Calculated properties

Crystal & Space group & measured & Functional & Formation energy per atom [eV atom⁻¹] \\
\hline
Se3Th2 & No. 62 & formation enthalpy = -936 kJ/mol (298 K, static bomb calorimetry) & r2SCAN+rVV10 & -1.98 \\
CuGaZn & No. 216 & - & r²SCAN & -0.03 \\